{"formula": "beta-Si3N4", "sg": "P63/m", "case": "Re on Si's site, net spin 1 μB at charge -4 and 2 μB at charge -5, in a metastable form at charge -5", "xc": "HISS", "remark": "one charge is never the lowest (negative U); an unsure charge correction; this method missed its lab check", "transition level above valence band (-4/-5) [eV]": 6.34, "transition level below conduction band (-4/-5) [eV]": 0.29}
{"formula": "alpha-quartz GeO2", "sg": "P3_121, #152", "case": "tantalum at an interstitial site", "xc": "G0W0 from r2SCAN + r2SCAN relaxation energies", "remark": "a lower state may be missing; spin-orbit coupling matters here, and is left out; less sure for a partly filled d or f shell; an unsure finite-size correction; the host's gap may be too narrow; the guest may have taken a host atom's site; not converged with the cell's size; not checked against measurements", "transition level above valence band (+3/+1) [eV]": 3.63}
{"formula": "Sn_Mo with an adjacent S vacancy in freestanding single-layer 2H-MoS2", "xc": "rev-vdW-DF2", "remark": "such values missed their lab check", "transition level above valence band (-1/-2) [eV]": 1.91, "transition level below conduction band (-1/-2) [eV]": -0.19, "transition level relative to the vacuum level (-1/-2) [eV]": -4.25}
{"formula": "monoclinic ZrO2", "sg": "P21/c", "case": "Cr on Zr's site, net spin 1 μB at charge +1 and 2 μB at charge 0", "xc": "DD-r2SCAN", "transition level above valence band (+1/0) [eV]": 1.05, "transition level below conduction band (+1/0) [eV]": 4.96}
{"formula": "4H-SiC", "sg": "P6_3mc, #186", "case": "substitutional rhodium impurity at the silicon site, Si(h) site, total magnetization 1 μ_B (q = 0) and 2 μ_B (q = -1)", "xc": "HSE06 hybrid DFT", "transition level above valence band (0/-1) [eV]": 2.14, "transition level below conduction band (0/-1) [eV]": 1.00}
{"formula": "bixbyite In2O3", "case": "substitutional rhenium impurity at the indium site, Wyckoff 24d, CN = 6 (O), d_avg = 2.19 Å", "xc": "r2SCAN with HSE06 band edges", "remark": "a lower state may be missing; spin-orbit coupling matters here, and is left out; less sure for a partly filled d or f shell; an unsure finite-size correction; the host's gap may be too narrow", "transition level above valence band (+4/+3) [eV]": 0.76, "transition level below conduction band (+4/+3) [eV]": 1.84}
{"formula": "B4 ZnO", "case": "substitutional copper impurity at the zinc site, ground-state structure at each charge state q", "xc": "r2SCAN meta-GGA", "remark": "not checked against measurements", "transition level above valence band (+1/0) [eV]": 0.08, "pressure coefficient of the transition level's height above the valence band (+1/0) [meV/GPa]": -3, "pressure coefficient of the transition level's depth below the conduction band (+1/0) [meV/GPa]": 13}
{"formula": "cubic Sc2O3", "sg": "Ia-3", "case": "Al on Sc's site, in its lowest form at each charge", "xc": "DD-r2SCAN", "remark": "its two charges lie on unlike sites or axes; not checked against measurements", "transition level above valence band (+1/0) [eV]": 1.04, "pressure coefficient of the transition level's height above the valence band (+1/0) [meV/GPa]": -15, "pressure coefficient of the transition level's depth below the conduction band (+1/0) [meV/GPa]": 23}
{"formula": "B20 RuSi", "case": "fluorine at an interstitial site", "xc": "r2SCAN with HSE06 band edges", "remark": "an unsure finite-size correction; a level near a band edge may be too shallow; a lower state may be missing; spin-orbit coupling matters here, and is left out; may be too deep; only probably shallow; this method missed its lab check", "transition level above valence band (+1/0) [eV]": 0.62, "transition level below conduction band (+1/0) [eV]": 0.12}
{"formula": "amorphous HfSiO4 with one added Mo atom", "case": "lowest-energy site per supercell, averaged over supercells", "xc": "HSE06 on r2SCAN geometries", "remark": "not checked against measurements; a learned potential made the glass", "transition level above valence band (+4/+3) [eV]": 1.57, "transition level above valence band (+3/+2) [eV]": 2.85, "transition level above valence band (+2/+1) [eV]": 3.97}
{"formula": "Al substituting for Hf in free-standing monolayer 1T-HfS2", "xc": "rev-vdW-DF2", "remark": "such values missed their lab check", "transition level above valence band (+1/-1) [eV]": -0.13, "transition level below conduction band (+1/-1) [eV]": 1.35, "transition level relative to the vacuum level (+1/-1) [eV]": -6.64}
{"formula": "HfO2", "sg": "Pca21", "case": "Ta on Hf's site, net spin 0 μB at charge +1 and 1 μB at charge 0", "xc": "HSE06 hybrid DFT", "transition level above valence band (+1/0) [eV]": 4.67, "transition level below conduction band (+1/0) [eV]": 1.41}
{"formula": "gamma-InSe", "sg": "R3m, #160", "case": "tantalum at an interstitial site", "xc": "HSE06 hybrid DFT", "remark": "a lower state may be missing; spin-orbit coupling matters here, and is left out; less sure for a partly filled d or f shell; a charge may not be stable; this method missed its lab check", "transition level above valence band (+3/+2) [eV]": 0.23, "transition level below conduction band (+3/+2) [eV]": 0.93}
{"formula": "diamond cubic Si", "sg": "Fd-3m, #227", "case": "silicon vacancy next to tellurium on a lattice site, net spin moment: 1 μB for charge -1, 0 μB for charge -2", "xc": "HSE06 hybrid DFT", "remark": "it has rearranged away from the named sites", "transition level above valence band (-1/-2) [eV]": 1.07, "transition level below conduction band (-1/-2) [eV]": 0.06}
{"formula": "cubic C", "sg": "Fd-3m, #227", "case": "zirconium on a lattice site", "xc": "r2SCAN with HSE06 band edges", "remark": "less sure for a partly filled d or f shell; the host's gap may be too narrow; not converged with the cell's size", "transition level above valence band (0/-1) [eV]": 4.76, "transition level below conduction band (0/-1) [eV]": 0.54}
{"formula": "Cr on W's site in free-standing monolayer 2H-WS2", "xc": "r2SCAN+rVV10 + SOC", "remark": "such values missed their lab check", "transition level above valence band (0/-1) [eV]": 1.54, "transition level below conduction band (0/-1) [eV]": 0.17, "transition level relative to the vacuum level (0/-1) [eV]": -4.18}
{"formula": "B-Ta2O5", "case": "substitutional silicon impurity at the oxygen site, 4e Wyckoff site, 2 Ta neighbours, mean distance 1.91 Å", "xc": "HSE06 hybrid DFT", "remark": "an unsure finite-size correction; the host's gap is unsure", "transition level above valence band (+6/+2) [eV]": 3.90, "transition level below conduction band (+6/+2) [eV]": 0.86}
{"formula": "zinc blende CdS", "case": "nitrogen at an interstitial site", "xc": "r2SCAN with HSE06 band edges", "remark": "a lower state may be missing", "transition level above valence band (+1/0) [eV]": 1.45, "transition level below conduction band (+1/0) [eV]": 0.66}
{"formula": "W-site Ti in free-standing 2H-WSe2 single layer", "xc": "r2SCAN+rVV10", "remark": "such values missed their lab check", "transition level above valence band (-1/-2) [eV]": 1.49, "transition level below conduction band (-1/-2) [eV]": 0.22, "transition level relative to the vacuum level (-1/-2) [eV]": -3.86}
{"formula": "α-AlF3", "sg": "R-3c", "case": "Ta on Al's site", "xc": "HSE06 hybrid DFT", "remark": "spin-orbit coupling matters here, and is left out; less sure for a partly filled d or f shell; the host's gap may be too narrow", "transition level above valence band (-1/-2) [eV]": 10.08, "transition level below conduction band (-1/-2) [eV]": 0.46}
{"formula": "isolated H adatom on an unsupported 1T-HfSe2 monolayer", "xc": "r2SCAN+rVV10 + SOC", "remark": "a shallow level, mostly set by the cell's size; depends on the cell's size; one charge is never the lowest in HSE06 (negative U); such values missed their lab check", "transition level above valence band (+1/0) [eV]": 0.57, "transition level below conduction band (+1/0) [eV]": 0.22, "transition level relative to the vacuum level (+1/0) [eV]": -5.15}
{"formula": "alpha-quartz SiO2", "case": "substitutional selenium impurity at the oxygen site, net spin moment: 1 μB for charge -1, 0 μB for charge -2, metastable defect configuration for charge -2", "xc": "HISS", "remark": "one charge is never the lowest (negative U); it has rearranged away from the named sites; this method missed its lab check", "transition level above valence band (-1/-2) [eV]": 8.35, "transition level below conduction band (-1/-2) [eV]": 0.62}
{"formula": "zinc blende SiGe", "case": "substitutional rhodium impurity at the silicon site, chemically ordered alloy, total spin moment of 0 μ_B in the +1 charge state and 1 μ_B in the 0 charge state", "xc": "DD-r2SCAN", "remark": "the same atoms are lower as another defect", "transition level above valence band (+1/0) [eV]": 0.48, "transition level below conduction band (+1/0) [eV]": 0.62}
{"formula": "As_B defect in a freestanding h-BN monolayer", "xc": "dielectric-dependent range-separated hybrid r2SCAN", "remark": "such values missed their lab check", "transition level above valence band (+1/0) [eV]": 0.75, "transition level relative to the vacuum level (+1/0) [eV]": -7.10}
{"formula": "wurtzite AlN", "sg": "P63mc", "case": "C on N's site next to Ge on Al's site, in its lowest form at each charge", "xc": "HSE06 hybrid DFT", "remark": "not checked against measurements", "transition level above valence band (+1/0) [eV]": 0.90, "pressure coefficient of the transition level's height above the valence band (+1/0) [meV/GPa]": -1, "pressure coefficient of the transition level's depth below the conduction band (+1/0) [meV/GPa]": 44}
{"formula": "a vacancy of Sn in free-standing monolayer SnS (puckered)", "xc": "rev-vdW-DF2", "remark": "an unsure charge correction; such values missed their lab check", "transition level above valence band (+2/0) [eV]": -0.28, "transition level below conduction band (+2/0) [eV]": 1.79, "transition level relative to the vacuum level (+2/0) [eV]": -5.07}
{"formula": "alpha-GaN", "case": "substitutional arsenic impurity at the nitrogen site", "xc": "HSE06 hybrid DFT", "remark": "the host's gap may be too narrow", "transition level above valence band (+1/0) [eV]": 0.63, "transition level below conduction band (+1/0) [eV]": 2.58, "experiment": "GaN (P63mc): defect level above the valence band 0.6 eV (for As, donor-like state, approximate value)"}
{"formula": "ferroelectric LiNbO3", "sg": "R3c, #161", "case": "substitutional fluorine impurity at the oxygen site", "xc": "HSE06 hybrid DFT", "remark": "the host's gap is unsure; this method missed its lab check", "transition level above valence band (+1/0) [eV]": 4.53, "transition level below conduction band (+1/0) [eV]": 0.70}
{"formula": "interstitial Ag solute atom in amorphous Si:H with c_H = 10 at.%", "case": "lowest-energy site per supercell, averaged over supercells", "xc": "r2SCAN+rVV10 on r2SCAN geometries", "remark": "not checked against measurements; a learned potential made the glass", "transition level above valence band (+1/-1) [eV]": 0.58}
{"formula": "beta-Ga2O3", "case": "hydrogen at an interstitial site next to an oxygen-site vacancy, O sublattice position coordinated by 4 Ga atoms, mean separation 2.01 Å, total spin magnetization 0 μB (charge state +3), 1 μB (charge state +2), metastable state of the +2 defect", "xc": "r2SCAN meta-GGA", "remark": "one charge is never the lowest (negative U); the pair isn't bound at some charges; this method missed its lab check", "transition level above valence band (+3/+2) [eV]": 2.61, "transition level below conduction band (+3/+2) [eV]": 0.41}
{"formula": "rutile SnO2", "sg": "P4_2/mnm, #136", "case": "substitutional carbon impurity at the tin site", "xc": "HSE06 hybrid DFT", "remark": "the host's gap may be too narrow", "transition level above valence band (+1/0) [eV]": 1.16, "transition level below conduction band (+1/0) [eV]": 1.70}
{"formula": "monoclinic B4C", "sg": "Cm, #8", "case": "fluorine at an interstitial site", "xc": "DD-RSH-CAM", "remark": "a lower state may be missing; this method missed its lab check", "transition level above valence band (+1/-1) [eV]": 2.98, "transition level below conduction band (+1/-1) [eV]": 1.04}